Calculated properties

When the reaction N-H* + HfCl4 → N-HfCl3* + HCl at a full inhibitor layer of hexafluoroacetylacetone (enol) (bound by Hhfac + NH2* → C5HO2F6* + NH3; 1.7 per nm²), less one molecule per cell, on NH₂/NH-terminated amorphous Si₃N₄ (4.3 NH₂/nm², 4.3 NH/nm²) (surface cell area 1.16 nm²) is calculated with r2SCAN+rVV10 (remark: an unconfirmed saddle; one patch of a glass that a learned potential made; the slab has a lower form), the dTS(Hf–N), reacting atoms is 2.08 angstrom, the reacting N-H distance at the transition state (shorter of two) is 2.71 angstrom, the longer forming-or-breaking N-H distance at the TS is 4.45 angstrom, the dTS(Hf–Cl), reacting atoms is 4.75 angstrom and the dTS(H–Cl), reacting atoms is 1.29 angstrom. When the reaction Hf(NMe2)4 → Hf(NMe2)3* + NMe2* (Hf(NMe2)4 = tetrakis(dimethylamido)hafnium) at a full inhibitor layer of pivalic acid (bound by tBuCOOH → C5H9O2* + ½ H2; 3.4 per nm²) on clean (111) surface of copper (surface cell area 1.48 nm²) is calculated with r2SCAN+rVV10 (remark: an unconfirmed saddle; the inhibitors move aside, over an unknown barrier), the dTS(Hf–N), reacting atoms is 3.18 angstrom and the dTS(N–Cu), reacting atoms is 2.01 angstrom. We ran r2SCAN+rVV10 on the reaction HfCp(NMe2)3 → Hf(C5H5)(NMe2)2* + NMe2* (HfCp(NMe2)3 = (cyclopentadienyl)tris(dimethylamido)hafnium) at a full inhibitor layer of trimethylamine (bound by NMe3 → C3H8N* + ½ H2; 3.2 per nm²), less one molecule per cell, on bare Ru(0001) (1.57 nm² cell) (remark: an unconfirmed saddle; the inhibitors move aside, over an unknown barrier) and found that its dTS(Hf–N), reacting atoms is 2.77 angstrom and its dTS(N–Ru), reacting atoms is 2.21 angstrom. We ran r2SCAN+rVV10 on the reaction Hf(NEtMe)4 → Hf(NEtMe)3* + NEtMe* (Hf(NEtMe)4 = tetrakis(ethylmethylamido)hafnium) at a full inhibitor layer of butanethiol (bound by BuSH → C4H9* + S* + ½ H2; 2.7 per nm²) on clean (110) surface of tungsten (surface cell area 1.48 nm²) (remark: the inhibitors move aside, over an unknown barrier) and found that its dTS(Hf–N), reacting atoms is 2.84 angstrom and its dTS(N–W), reacting atoms is 2.22 angstrom. We ran r2SCAN+rVV10 on the reaction [C4H4N]* + HfCp(NMe2)3 → NMe2* + [C4H4N]Hf(C5H5)(NMe2)2 (HfCp(NMe2)3 = (cyclopentadienyl)tris(dimethylamido)hafnium) at a full inhibitor layer of pyrrole (bound by pyrrole + OH* → C4H4N* + H2O; 3.3 per nm²) on OH-terminated amorphous HfO₂ (6.7 OH nm⁻²) (surface cell area 1.19 nm²) (remark: an unconfirmed saddle; one patch of a glass that a learned potential made) and found that its shortest of the 4 reacting Hf–N distances at the transition state is 2.17 angstrom and its d(Hf–N)_TS, longest of 4 reacting pairs is 4.50 angstrom.